DFT results

formula, space group, system, functional, remark, density of states within about 0.2 eV of the Fermi level [states/eV per atom]
Au₄Cu₄In (100), #87, slab thickness = 16.1 Å, HISS, doubtful, 0.265
Al₂Sc (101̄0), #194, slab thickness = 13.8 Å, DFT-LDA, -, 0.741
AgHfZn, -, "(100) slab, about 8 Å thick, orientation given in the ordered crystal's axes, with copper in place of the outermost silver", vdW-DF2, -, 0.880
AgAl₃Ge₂La₃ (101̄0), #189, slab thickness = 18.9 Å, DFT-LDA, -, 0.455